First-principles data

[Co(C5H7O2)(OH)(H2O)3](aq), octahedral, quartet, ligand bound by 2 carbonyl O; ligand, in any protonation state: acetylacetonate by B3LYP-D4/C-PCM with 12 explicit outer waters → mean bond length from Co to the ligand's carbonyl O 2.077 Å, average cobalt–hydroxide bond distance 2.031 Å, ⟨r(Co–OH2)⟩ 2.201 Å, hydrogen-bond number N_HB (donor: solute, acceptor: outer waters) 6, number of solute–outer water hydrogen bonds with the solute as acceptor 7